gaseous Ni(N2), name: (dinitrogen)nickel / ωB97X-D3(BJ) / zero-point energy 0.215 eV
gaseous Rh(iPr-amd)(CO)2⁺, doublet, cation of: dicarbonyl(N,N'-diisopropylacetamidinato)rhodium / ωB97X-D3(BJ) / zero-point energy 7.141 eV